DFT results

Within GFN1-xTB (tight binding), GeSi<sub>4</sub>C<sub>5</sub> (space group P3m1, no. 156) (remark: without LO-TO splitting) is found to have a highest Γ-point phonon frequency of 766 cm⁻¹.